{"formula": "initially clean Mo(100) surface with S at a coverage of 1.3 × 10¹⁴ cm⁻²", "case": "recoil ejection of S from the surface, S knocked outward at 0° to the surface normal, no atom higher, 5 S-Mo bonds to the substrate, 0.79 nm² supercell at 0 K", "xc": "r2SCAN molecular dynamics", "remark": "this method missed its lab check on differences between elements' cohesive energies; r2SCAN probably overstates the slab's magnetism; from the kinematics of one elastic head-on hit from behind, so not a sputtering threshold", "He ion energy required to give the threshold recoil in a head-on elastic collision [eV]": 18.2, "Ne ion energy required to give the threshold recoil in a head-on elastic collision [eV]": 7.57, "Ar ion energy required to give the threshold recoil in a head-on elastic collision [eV]": 7.27, "Kr ion energy required to give the threshold recoil in a head-on elastic collision [eV]": 8.97, "Xe ion energy required to give the threshold recoil in a head-on elastic collision [eV]": 11.4, "min. e-beam energy for threshold recoil [keV]": 95.9}